DFT results

TaWMoS6 (space group P3m1); rVV10; electronic DOS in a window of about ±0.2 eV centered on the Fermi energy 0.280 states/eV per atom
NbNaNCl (space group P-6m2, hexagonal); DFT-PBE (remark: doubtful: the k-mesh, or the interpolation on it, may be too coarse); electronic DOS in a window of about ±0.2 eV centered on the Fermi energy 0.506 states/eV per atom
CoAuSi2 (space group Pmn21); TPSS; electronic DOS in a window of about ±0.2 eV centered on the Fermi energy 0.346 states/eV per atom
W2Pt (space group Fm-3m); DFT-r2SCAN; electronic DOS in a window of about ±0.2 eV centered on the Fermi energy 1.204 states/eV per atom; Fermi-surface average of vF 4.270 10⁵ m/s